Computed values

Compound	Symmetry	System	Theory	Remark	Result
HgZn2Se2Te(11-20) surface	P3m1	film 6.3 angstroms in thickness	r²SCAN+rVV10	-	ionization energy 5.7 eV
Mg2AgGaSe4	I-42m	-	SOGGA	-	elastic constant C33 63.15 GPa; elastic constant C44 20.92 GPa; Poisson's ratio (Hill average) 0.370; longitudinal speed of sound in a polycrystal 4.080 km/s; transverse speed of sound in a polycrystal 1.855 km/s; elastic Debye temperature 213.0 K
Ta2MoCo	P4/mmm	-	EAM (force field)	-	shear modulus (Hill average) 64.39 GPa; Young's modulus (Hill average) 172.8 GPa; elastic constant C11 231.7 GPa; elastic constant C12 158.4 GPa; elastic constant C13 154.9 GPa; elastic constant C33 243.1 GPa
Mg7In	C2/m	In(i) (q = 0) defect, 32-site supercell, μ_Mg at the Mg-rich limit	hybrid DFT (HSE06)	doubtful: it includes the strain energy of another functional's geometry	formation energy 1.8 eV
A15 V3Au	Pm-3n	-	DFT (LDA)	-	density of states within about 0.4 eV of the Fermi level 1.455 states/eV per atom
BaLaAuTe3	Cmcm	V(La) (q = 0) defect, 36-site supercell	hybrid DFT (HSE06)	-	calculated widest gap near the Fermi level 1.302 eV; calculated gap between filled and empty levels 0.000 eV
CaCo4As2	P4_2/mnm	-	DFT-PBEsol	without LO-TO splitting	highest zone-center phonon 319 cm⁻¹
Hf4GaGeC2	P-6m2	Y substituting for Hf (site 2 of 2), 1 in 16	PET-MAD-S 1.6 (machine-learned potential)	-	substitution energy 0.7 eV
BaGaP2O8	P-3	Sb substituting for P, 1 in 6	DFT (r2SCAN)	-	density of states within about 0.4 eV of the Fermi level 0.682 states/eV per atom
VSn2Se6	C2/m	-	rev-vdW-DF2	-	volume 24 Å³ per atom
La2Au3ZnGa4	P-4m2	La(Ga) (q = 0) defect (site 3 of 3), 30-atom supercell, referenced to the pure elements	DFT-PBEsol	-	formation energy 1.8 eV
MgPt5Al2(100) surface	I4/mmm	film 8.0 angstroms in thickness	HSE12	doubtful: it includes the strain energy of another functional's geometry	surface energy 1.8 J/m²